At the vdW-DF2 level, La3YC8 (Immm) (remark: doubtful: it includes the strain energy of another functional's geometry) shows an energy of mixing ΔE_mix (reference states: YC2 and LaC2, both in space group I4/mmm) of 25.37 meV atom⁻¹.